Calculated properties

When Zr on In's site next to interstitial F in bixbyite In2O3 in Ia-3 (charge +1, spin 1/2, on the In site with 6 O at a mean 2.19 Å, about C1 symmetry, nucleus: In with 6 O at 2.11 to 2.24 Å, 4.62 Å from the atom with the most spin) is calculated with DD-PBE0 on HSE06 geometries (remark: a lower, rearranged state exists; the isotropic part lacks core polarization), the isotropic ¹¹⁵In hyperfine coupling a is -27.0 MHz and the axial ¹¹⁵In hyperfine coupling b (A∥ = a + 2b) is 1.37 MHz.